Calculated properties

Task: estimate the DFT (r2SCAN) result for AlP (space group F-43m) doped with Te to 1.5×10²¹ cm⁻³ (6.25% substitution of P) (periodically repeated neutral dopants, lattice constants fixed at the undoped r2SCAN values) (remark: the same calculation in HSE06 missed its lab check).
Answer: Δm*$_{opt}$/m*$_{opt}$ due to SOC (rigid-band undoped host, same electron count) 0.0 %

Q: What does DFT (r2SCAN) give for Ga-site-doped GaP (F-43m) with 7.7×10²⁰ Si atoms per cm³ (3.12% of that sublattice) (periodically repeated neutral dopants, lattice constants fixed at the undoped r2SCAN values) (remark: the same calculation in HSE06 missed its lab check)?
A: The Δm*$_{opt}$/m*$_{opt}$ due to SOC (rigid-band undoped host, same electron count) is 0.0 %.

Q: What does DFT (r2SCAN) give for I-doped cubic ZnS (F-43m) with 1.56% of the S sites substituted (4.0×10²⁰ cm⁻³) (periodically repeated neutral dopants, lattice constants fixed at the undoped r2SCAN values) (remark: the same calculation in HSE06 missed its lab check)?
A: The Δm*$_{opt}$/m*$_{opt}$ due to SOC (rigid-band undoped host, same electron count) is 0.0 %.

Task: estimate the r2SCAN on r2SCAN+rVV10 geometries result for 2H-stacked MoSe$_2$ (P63/mmc) in which iodine substitutes for 1% of the selenium atoms (impurity density 3.2×10²⁰ cm⁻³) (periodically doped layered bulk, dopants neutral, r2SCAN+rVV10 cell kept as before doping) (remark: the same calculation in HSE06 missed its lab check).
Answer: Δm*$_{opt}$/m*$_{opt}$ due to SOC (rigid-band undoped host, same electron count) 0.0 %

Task: estimate the DFT (r2SCAN) result for ZnO (P63mc) with As on 6.25% of the Zn sites (2.6×10²¹ cm⁻³) (periodic array of neutral dopants, at the undoped r2SCAN lattice, site symmetry m) (remark: the same calculation in HSE06 missed its lab check).
Answer: Δm*$_{opt}$/m*$_{opt}$ due to SOC (rigid-band undoped host, same electron count) 0.0 %